Calculated properties

compound; symmetry; system; functional; remark; result
monoclinic silver carbonate; -; +1.5% shear strain between [001] and [010]; r²SCAN; -; "E(ε) − E(0) 0.221 meV atom⁻¹; stress in shear 0.380 GPa"
zinc sulfide; P3m1, trigonal; +2% biaxial strain in the (10-10) plane; r²SCAN+D3(BJ)-ATM; -; "E(ε) − E(0) 6.768 meV atom⁻¹; average in-plane normal stress (+ tensile, − compressive) 2.759 GPa"
Ruddlesden-Popper Ba2SnO4; I4/mmm; +0.8% biaxial strain in the (001) plane; optB88-vdW; -; "E(ε) − E(0) 1.191 meV atom⁻¹; average in-plane normal stress (+ tensile, − compressive) 1.361 GPa"
Al5P3As2; R3m, rhombohedral; -1.2% biaxial strain in the (0001) plane; GFN1-xTB (tight binding); -; "E(ε) − E(0) 2.932 meV atom⁻¹; average in-plane normal stress (+ tensile, − compressive) -1.863 GPa"
Sr2SnI6; C2/m, monoclinic; +1.5% biaxial strain in the (001) plane; r²SCAN+D3(BJ); -; "E(ε) − E(0) 1.335 meV atom⁻¹; average in-plane normal stress (+ tensile, − compressive) 0.316 GPa"
Sr3Sc2O6; I4/mmm, tetragonal; +2.4% biaxial strain in the (001) plane, other dimensions held; GGA-PBEsol; doubtful: two programs disagree under PBEsol; E(ε) − E(0) 14.01 meV atom⁻¹
CaPb2SnTe4; P4/mmm, tetragonal; +1.2% biaxial strain in the (001) plane; TPSS; -; "E(ε) − E(0) 3.043 meV atom⁻¹; average in-plane normal stress (+ tensile, − compressive) 1.274 GPa"
SrPdH6; R-3m, rhombohedral; -0.75% uniaxial strain along [0001]; WC; -; "E(ε) − E(0) 0.085 meV atom⁻¹; uniaxial stress σ (positive in tension) -0.380 GPa"
HfSe3; P21/m; -1.5% biaxial strain in the (001) plane, other dimensions held; r²SCAN+D3(BJ); -; "E(ε) − E(0) 4.858 meV atom⁻¹; average in-plane normal stress (+ tensile, − compressive) -2.273 GPa"
LuScAu2O6; P2/m; +3% biaxial strain in the (100) plane; r²SCAN; -; "E(ε) − E(0) 25.77 meV atom⁻¹; average in-plane normal stress (+ tensile, − compressive) 9.815 GPa"
Fr2WOCl5; I4mm, tetragonal; +3% biaxial strain in the (001) plane; HSE12; -; "E(ε) − E(0) 2.428 meV atom⁻¹; average in-plane normal stress (+ tensile, − compressive) 0.326 GPa"
chalcostibite copper antimony disulfide; -; -2.4% biaxial strain in the (001) plane; r²SCAN+D3(BJ)-ATM; -; "E(ε) − E(0) 8.592 meV atom⁻¹; average in-plane normal stress (+ tensile, − compressive) -2.860 GPa"
Ga3Al3TeSe2S3; P31m, trigonal; -1% biaxial strain in the (0001) plane; r²SCAN+D3(BJ); -; "E(ε) − E(0) 1.947 meV atom⁻¹; average in-plane normal stress (+ tensile, − compressive) -1.305 GPa"
MoPt; Pmma, orthorhombic; +0.5% uniaxial strain along [001]; PET-MAD-S 1.6 (machine-learned potential); -; "E(ε) − E(0) 0.462 meV atom⁻¹; uniaxial stress σ (positive in tension) 1.949 GPa"
Al2Tl2SSe3; P3m1, trigonal; -3% biaxial strain in the (0001) plane; r²SCAN; -; "E(ε) − E(0) 17.23 meV atom⁻¹; average in-plane normal stress (+ tensile, − compressive) -4.204 GPa"
BeCdGe2As4; I-4, tetragonal; +1% uniaxial strain along [001]; r²SCAN; -; "E(ε) − E(0) 0.561 meV atom⁻¹; uniaxial stress σ (positive in tension) 0.797 GPa"
LiTiRhPb; F-43m, cubic; -0.5% uniaxial strain along [001]; PET-OMat-S (machine-learned potential); -; "E(ε) − E(0) 0.105 meV atom⁻¹; uniaxial stress σ (positive in tension) -0.389 GPa"
TaNi5; F-43m, cubic; +2.4% uniaxial strain along [111]; EAM (force field); -; "E(ε) − E(0) 3.937 meV atom⁻¹; uniaxial stress σ (positive in tension) 4.458 GPa"
B5N3PAs; Imm2, orthorhombic; +1.5% biaxial strain in the (100) plane; GFN1-xTB (tight binding); -; "E(ε) − E(0) 7.343 meV atom⁻¹; average in-plane normal stress (+ tensile, − compressive) 9.109 GPa"
Y3ScO6; R-3, rhombohedral; +2% uniaxial strain along [11-20]; r²SCAN; -; "E(ε) − E(0) 3.322 meV atom⁻¹; uniaxial stress σ (positive in tension) 3.779 GPa"
titanium dioxide-II; Pbcn, orthorhombic; +2.4% uniaxial strain along [010]; r²SCAN; -; "E(ε) − E(0) 3.895 meV atom⁻¹; uniaxial stress σ (positive in tension) 5.026 GPa"
Li2GeMoN4; I-4, tetragonal; +1% biaxial strain in the (001) plane; GGA-PBEsol; -; "E(ε) − E(0) 0.723 meV atom⁻¹; average in-plane normal stress (+ tensile, − compressive) 0.974 GPa"
face-centered cubic palladium; -; +1.2% uniaxial strain along [110]; GFN1-xTB (tight binding); -; "E(ε) − E(0) -0.159 meV atom⁻¹; uniaxial stress σ (positive in tension) 0.200 GPa"
ZnMoN2; P63/mmc, hexagonal; +1% biaxial strain in the (0001) plane, other dimensions held; SevenNet-0 (machine-learned potential); -; "E(ε) − E(0) 4.128 meV atom⁻¹; average in-plane normal stress (+ tensile, − compressive) 6.374 GPa"
Cr2Ta2C3; C2/m, monoclinic; +1% biaxial strain in the (010) plane; SevenNet-l3i5 (machine-learned potential); -; "E(ε) − E(0) 2.581 meV atom⁻¹; average in-plane normal stress (+ tensile, − compressive) 3.782 GPa"
SrCu2O2; I41/amd, tetragonal; +2% uniaxial strain along [001], other dimensions held; rigid-ion Morse (force field); doubtful: it relaxed to a cell whose proportions differ from the given one's by over 8%; "E(ε) − E(0) 3.118 meV atom⁻¹; uniaxial stress σ (positive in tension) 3.477 GPa"
RbKBr2F2; Cmcm, orthorhombic; -1.5% biaxial strain in the (100) plane; PET-MAD-S 1.6+D3(BJ) (machine-learned potential); -; "E(ε) − E(0) 2.230 meV atom⁻¹; average in-plane normal stress (+ tensile, − compressive) -1.016 GPa"
HfSnS4; P3m1; +1.5% biaxial strain in the (0001) plane; rev-vdW-DF2; -; "E(ε) − E(0) 4.712 meV atom⁻¹; average in-plane normal stress (+ tensile, − compressive) 2.170 GPa"
Ge3Si; Pmma; +3% biaxial strain in the (010) plane; GGA-PBEsol; -; "E(ε) − E(0) 18.66 meV atom⁻¹; average in-plane normal stress (+ tensile, − compressive) 4.540 GPa"
YAlO3; Pnma; -2.4% biaxial strain in the (001) plane, other dimensions held; mBEEF; -; "E(ε) − E(0) 18.89 meV atom⁻¹; average in-plane normal stress (+ tensile, − compressive) -12.60 GPa"
Mg2PbS3; P-3m1, trigonal; +1% biaxial strain in the (0001) plane; GGA-PBEsol; -; "E(ε) − E(0) 1.438 meV atom⁻¹; average in-plane normal stress (+ tensile, − compressive) 1.188 GPa"
YScO4; Cm; +2% biaxial strain in the (010) plane; MACE-MPA-0 (machine-learned potential); -; "E(ε) − E(0) 6.180 meV atom⁻¹; average in-plane normal stress (+ tensile, − compressive) 4.175 GPa"